Computed values

* AlThSbO6 [P312]: r²SCAN computed band gap 4.5 eV
* LiFeSe4O10 [Pnc2]: r2SCAN+U net spin moment 0.0 Bohr magnetons per atom
* Pb2FeReO6 [Imma]: r2SCAN+U maximum local magnetic moment 3.91 μB, Js 0.00 T, absolute spin polarisation at the Fermi level 0.0 %, magnetic energy difference ΔE = E_other − EFM (lowest-energy other order) -9 meV per magnetic atom
* rubidium orthovanadate (Rb3VO4) [I-43m]: r²SCAN heat of formation -2.3 eV per atom